DFT results

| Crystal | Space group | Functional | Calculated bandgap energy [eV] |
|---|---|---|---|
| Fe2(HPO3)F2 | Pnma | hybrid DFT (HSE06) | 4.07 |
| orthorhombic RbK3P2O7 | C222_1 | hybrid DFT (HSE06) | 5.94 |
| tetragonal Ce4NpO10 | I4/mmm | hybrid DFT (HSE06) | 1.98 |
| tetragonal LaCoPdAs2 | P4/nmm | hybrid DFT (HSE06) | 0.00 |